HSE gives Bi on Si's site next to interstitial Si in diamond cubic Si (Fd-3m) (net spin 0 μB at charge +1 and 1 μB at charge 0, in a metastable form at charge +1) (remark: it has rearranged away from the named sites) a charge-state transition level (+1/0) referenced to the VBM of 0.31 eV and a charge-state transition level (+1/0) under the CBM of 0.83 eV. DD-r2SCAN gives the B–Mg complex (B_C–Mg_Si) in 4H-carborundum (on the quasi-cubic site of C and the quasi-cubic site of Si, net spin 1 μB at charge -2 and 0 μB at charge -3) (remark: the pair isn't bound at some charges) a charge-state transition level (-2/-3) referenced to the VBM of 3.26 eV and a charge-state transition level (-2/-3) under the CBM of 0.24 eV.